Calculated properties

- CuHgNiF₆ (P4₂nm, No. 102): r2SCAN+U magnetisation 0.10 T
- TiNbI₆ (C2/m, No. 12): r2SCAN+U+rVV10 magnetisation 0.079 T
- LiLa₂PdO₆ (P2₁/c, No. 14): r²SCAN magnetisation 0.095 T, spin polarisation at Fermi level -96 %
- Co₂Ni₄Rh₃ (P1̄, No. 2): r²SCAN magnetisation 1.10 T, spin polarisation at Fermi level -66 %
- YbCr₂Al₂₀ (Fd3̄m, No. 227): r²SCAN magnetisation 0.10 T, spin polarisation at Fermi level 9 %
- RbK₂CrF₆ (P2₁/c, No. 14): r2SCAN+U magnetisation 0.20 T
- Mn₃Pd₁₂Si (P4/mmm, No. 123): r²SCAN magnetisation 0.73 T, spin polarisation at Fermi level -24 %
- La₈InBi₅ (I4̄, No. 82): r2SCAN+rVV10 magnetisation 0.089 T, spin polarisation at Fermi level 51 %